Simulation summary

| Formula | Space group | Method | Unscreened plasma energy of free electrons [eV] | Least unscreened plasma energy over polarisations [eV] | Lowest plasmon [eV] | Plasmonic quality −ε1/ε2 at 633 nm | Sunlight absorbed by an opaque piece [%] | Daylight through a 10 nm film [%] |
|---|---|---|---|---|---|---|---|---|
| La3PtIn11 | No. 123 | DFT (r2SCAN) | 4.42 | 2.87 | 11.85 | 0.59 | 31 | 21 |